* La₃Pt₃Bi₄(310) [I-43d, No. 220]: r2SCAN+rVV10 surface energy 1.02 J/m^2
* CoZnB(010) [Cmcm, No. 63]: r²SCAN surface energy 1.34 J/m^2